| Formula | Space group | Functional | Remark | Alloy formation enthalpy from the P1 parent compounds SiCO₄ and GeCO₄ [meV per atom] |
|---|---|---|---|---|
| SiGeC2O8 | P1 | PBEsol | doubtful: the cell and its end members may not have kept one structure | 9.262 |